r2SCAN+rVV10 shifted to the HSE06 gap predicts that C10H14N2O4Se (space group P21) has a static refractive index n(0) of 1.75, an electronic dielectric constant of 3.05, a 589 nm refractive index of 1.78, a birefringence in the long-wavelength limit of 0.102, a birefringence Δn at 589 nm of 0.124 and an Abbe no. of 27. r²SCAN predicts that Na2PdCl4 (space group P4/ncc) has an electron effective mass in the ab plane of 1.1 m₀ and an electron m* (∥ c) of 5.6 m₀.